DFT results

With r²SCAN+rVV10, we obtain for KLiSn2 in P-1 a ΔH$_{f}$ of -0.28 eV/atom.